Lu2ZnSe4 (Fd-3m)
functional: r2SCAN+rVV10
cell volume per atom: 25.3 Å^3/atom

NH4Fe(SO4)2 (R3)
functional: r2SCAN+U+rVV10
cell volume per atom: 9.8 Å^3/atom

Mg6Rh2Ir (P-3m1, No. 164)
functional: r2SCAN
cell volume per atom: 16.5 Å^3/atom

VFe2Pt6 (Fmmm, No. 69)
functional: r2SCAN
cell volume per atom: 14.4 Å^3/atom